First-principles data

| Crystal | Symmetry | System | Method | Result |
|---|---|---|---|---|
| rhombohedral CsIF₆ | R-3 | biaxially strained by -2% in the (10-10) plane | vdW-DF3-opt2 | V/N 17.8 Å³ per atom |
| TaWGeSi3 | P4mm | -0.8% biaxial strain in the (100) plane | r2SCAN-L | calculated E_gap 0.00 eV |